According to PBE, Sc2AlInN4 (Pmm2) (remark: doubtful: it includes the strain energy of another functional's geometry) has a mixing energy relative to ScInN₂ and ScAlN₂ in the Pmmn structure of 66.25 meV/atom.